PdSSe (P21/c)
functional: PBEsol
shortest interatomic contact: 2.110 angstrom

Al3Ni2Rh (C2/m)
functional: PBEsol
shortest interatomic contact: 2.486 angstrom

In4AlAs2Sb3 (Cm)
functional: PBEsol
shortest interatomic contact: 2.469 angstrom

As2Nb (C2/m)
functional: LDA
shortest interatomic contact: 2.435 angstrom

Ge2NiPd (P21/m)
functional: PBE
shortest interatomic contact: 2.358 angstrom

Mn2Au5 (C2/m)
functional: PBEsol
shortest interatomic contact: 2.761 angstrom

Al2GaLi3O6 (C2/m)
functional: PBEsol
shortest interatomic contact: 1.924 angstrom

ordered Ga0.75Al0.25N (Cm)
functional: PBEsol
shortest interatomic contact: 1.898 angstrom

Au5CuSn6 (C2/m)
functional: PBEsol
shortest interatomic contact: 2.599 angstrom

ordered In0.5Ga0.5As (C2)
functional: PBE
shortest interatomic contact: 2.503 angstrom

C6Nb3TaV2 (C2/m)
functional: PBEsol
shortest interatomic contact: 2.075 angstrom

beta-Ga2O3
functional: LDA
shortest interatomic contact: 1.820 angstrom

GaGdO3 (C2/m)
functional: PBEsol
shortest interatomic contact: 1.843 angstrom

LuZrAu4 (C2/m)
functional: PBE
shortest interatomic contact: 2.920 angstrom

As2Cr2I2V (C2/m)
functional: PBEsol
shortest interatomic contact: 2.442 angstrom

ordered Sc0.5In0.5N (C2/m)
functional: r²SCAN
shortest interatomic contact: 2.241 angstrom